Calculated properties

formula, space group, theory, result
NiRh4Ge2, R-3m, r²SCAN, n(Ge 4p) per atom summed over filled states 2.7; EF-referenced center of mass of the occupied Ge 4p partial DOS -4.34 eV
LaCu3Zn, I4mm, r²SCAN, n(La 5d) per atom summed over filled states 2.5; EF-referenced center of mass of the occupied La 5d partial DOS -2.46 eV; n(La 4f) per atom summed over filled states 0.2; EF-referenced center of mass of the occupied La 4f partial DOS -1.83 eV; n(Cu 3d) per atom summed over filled states 9.8; EF-referenced center of mass of the occupied Cu 3d partial DOS -3.08 eV
Ba2Ni5Ga4, Fmmm, r²SCAN, n(Ga 4p) per atom summed over filled states 2.5; EF-referenced center of mass of the occupied Ga 4p partial DOS -2.82 eV
Fr2K3H5, C2/m, r2SCAN+rVV10, n(K 3p) per atom summed over filled states 6.0; occupied K 3p band center relative to the valence band maximum -13.19 eV; n(H 1s) per atom summed over filled states 1.6; occupied H 1s band center relative to the valence band maximum -0.55 eV
ordered In4.5Ga0.5Bi, P4/mmm, r²SCAN, n(In 5s) per atom summed over filled states 1.4; EF-referenced center of mass of the occupied In 5s partial DOS -4.43 eV; n(In 5p) per atom summed over filled states 1.6; EF-referenced center of mass of the occupied In 5p partial DOS -3.68 eV; n(Ga 4s) per atom summed over filled states 1.5; EF-referenced center of mass of the occupied Ga 4s partial DOS -4.99 eV
Zr7Ni10, Cmce, r²SCAN, n(Zr 4d) per atom summed over filled states 3.2; EF-referenced center of mass of the occupied Zr 4d partial DOS -2.41 eV; n(Ni 3d) per atom summed over filled states 8.8; EF-referenced center of mass of the occupied Ni 3d partial DOS -2.06 eV
WMo2Te4Se2, P3m1, r2SCAN+rVV10, n(Te 5p) per atom summed over filled states 4.1; occupied Te 5p band center relative to the valence band maximum -3.23 eV; n(Se 4p) per atom summed over filled states 4.2; occupied Se 4p band center relative to the valence band maximum -3.81 eV
CaAg2PuS4, I-4m2, r²SCAN, n(Ag 4d) per atom summed over filled states 9.8; EF-referenced center of mass of the occupied Ag 4d partial DOS -3.65 eV; n(Pu 6d) per atom summed over filled states 2.3; n(Pu 5f) per atom summed over filled states 5.2; EF-referenced center of mass of the occupied Pu 5f partial DOS -1.63 eV; n(S 3p) per atom summed over filled states 4.8
AgTe2Se3, Immm, r2SCAN+rVV10, n(Ag 4d) per atom summed over filled states 9.7; EF-referenced center of mass of the occupied Ag 4d partial DOS -4.28 eV; n(Te 5s) per atom summed over filled states 1.9; EF-referenced center of mass of the occupied Te 5s partial DOS -11.26 eV; n(Te 5p) per atom summed over filled states 3.8; EF-referenced center of mass of the occupied Te 5p partial DOS -3.16 eV
FeZr4S8, C2/m, r²SCAN, n(Fe 3d) per atom summed over filled states 6.5; EF-referenced center of mass of the occupied Fe 3d partial DOS -3.04 eV; n(Zr 4d) per atom summed over filled states 2.7; n(S 3p) per atom summed over filled states 4.6; EF-referenced center of mass of the occupied S 3p partial DOS -4.07 eV
La2Ni4SnGe3, P-4m2, r²SCAN, n(La 5d) per atom summed over filled states 2.3; EF-referenced center of mass of the occupied La 5d partial DOS -2.73 eV; n(La 4f) per atom summed over filled states 0.2; EF-referenced center of mass of the occupied La 4f partial DOS -1.82 eV; n(Ni 3d) per atom summed over filled states 8.9; EF-referenced center of mass of the occupied Ni 3d partial DOS -1.90 eV
MgPSeS2, C2/m, r2SCAN+rVV10, n(P 3p) per atom summed over filled states 3.0; n(Se 4p) per atom summed over filled states 4.7; occupied Se 4p band center relative to the valence band maximum -1.89 eV; n(S 3p) per atom summed over filled states 4.8; occupied S 3p band center relative to the valence band maximum -2.47 eV
YIn5, Cmmm, r²SCAN, n(Y 4d) per atom summed over filled states 2.3; EF-referenced center of mass of the occupied Y 4d partial DOS -2.30 eV; n(In 5s) per atom summed over filled states 1.2; EF-referenced center of mass of the occupied In 5s partial DOS -5.22 eV; n(In 5p) per atom summed over filled states 1.9; EF-referenced center of mass of the occupied In 5p partial DOS -3.50 eV
CaAc2B10O19, C2, r²SCAN, n(O 2p) per atom summed over filled states 4.9; occupied O 2p band center relative to the valence band maximum -3.00 eV
La3YN4, P2/c, r²SCAN, n(La 5d) per atom summed over filled states 1.5; occupied La 5d band center relative to the valence band maximum -1.74 eV; n(La 4f) per atom summed over filled states 0.2; occupied La 4f band center relative to the valence band maximum -1.21 eV; n(Y 4d) per atom summed over filled states 1.4; occupied Y 4d band center relative to the valence band maximum -1.63 eV
Ca3Ni3Zn8, Immm, r²SCAN, n(Ni 3d) per atom summed over filled states 9.1; EF-referenced center of mass of the occupied Ni 3d partial DOS -1.57 eV; n(Zn 3d) per atom summed over filled states 10; EF-referenced center of mass of the occupied Zn 3d partial DOS -7.42 eV
CsRbSeO3, P-3m1, r²SCAN, n(Cs 5p) per atom summed over filled states 6.0; occupied Cs 5p band center relative to the valence band maximum -6.96 eV; n(Rb 4p) per atom summed over filled states 6.0; occupied Rb 4p band center relative to the valence band maximum -9.24 eV; n(Se 4p) per atom summed over filled states 2.2; occupied Se 4p band center relative to the valence band maximum -4.37 eV
Hf2InP, R3m, r²SCAN, n(Hf 5d) per atom summed over filled states 3.2; EF-referenced center of mass of the occupied Hf 5d partial DOS -2.72 eV; n(In 5s) per atom summed over filled states 1.2; EF-referenced center of mass of the occupied In 5s partial DOS -5.49 eV; n(In 5p) per atom summed over filled states 2.2; EF-referenced center of mass of the occupied In 5p partial DOS -2.46 eV
CsTi3F9, C2/m, r2SCAN+U, n(Cs 5p) per atom summed over filled states 6.0; EF-referenced center of mass of the occupied Cs 5p partial DOS -10.23 eV; n(Ti 3d) per atom summed over filled states 2.1; EF-referenced center of mass of the occupied Ti 3d partial DOS -3.84 eV; n(F 2p) per atom summed over filled states 5.6; EF-referenced center of mass of the occupied F 2p partial DOS -7.43 eV
YMg3Ag, P21/m, r²SCAN, n(Y 4d) per atom summed over filled states 2.5; EF-referenced center of mass of the occupied Y 4d partial DOS -1.60 eV; n(Ag 4d) per atom summed over filled states 9.8; EF-referenced center of mass of the occupied Ag 4d partial DOS -5.55 eV
NaBaScSi2O7, P21/m, r²SCAN, n(O 2p) per atom summed over filled states 5.2; occupied O 2p band center relative to the valence band maximum -2.17 eV
MgAgZn, Immm, r²SCAN, n(Ag 4d) per atom summed over filled states 9.9; EF-referenced center of mass of the occupied Ag 4d partial DOS -5.38 eV; n(Zn 3d) per atom summed over filled states 10; EF-referenced center of mass of the occupied Zn 3d partial DOS -7.68 eV
C12H18Br2N2O2, P-1, r2SCAN+rVV10, n(C 2p) per atom summed over filled states 2.8; occupied C 2p band center relative to the valence band maximum -5.41 eV; n(H 1s) per atom summed over filled states 0.6; occupied H 1s band center relative to the valence band maximum -6.02 eV; n(O 2p) per atom summed over filled states 5.0; occupied O 2p band center relative to the valence band maximum -3.59 eV
Ta2Te3, C2/m, r2SCAN+rVV10, n(Ta 5d) per atom summed over filled states 4.1; EF-referenced center of mass of the occupied Ta 5d partial DOS -2.31 eV; n(Te 5s) per atom summed over filled states 1.8; EF-referenced center of mass of the occupied Te 5s partial DOS -11.47 eV; n(Te 5p) per atom summed over filled states 4.2; EF-referenced center of mass of the occupied Te 5p partial DOS -3.20 eV